Calculated properties

| formula | space group | case | theory | result |
|---|---|---|---|---|
| monoclinic BeCuGaSe3 | Cm | (010) surface plane, film thickness 7.7 Å | DFT (PBEsol) | surface energy per unit area 0.43 J/m2 |
| hexagonal Al3Pd2Sc3Si | P-62m | - | PET-MAD-S 1.6 (machine-learned potential) | atomic volume 17.5 Å³ per atom |
| tetragonal Mg3Rh4Ti | P4/mmm | Cu substituting for Rh (CuRh), 1 out of 16 | WC | mean density of states in a window of roughly ±0.4 eV centred on E_F 0.353 states/eV per atom |
| HfZrN | P3m1 | (11-20) surface, 8.1 Å film | r2SCAN meta-GGA | mean density of states in a window of roughly ±0.2 eV centred on E_F 0.633 states/eV per atom |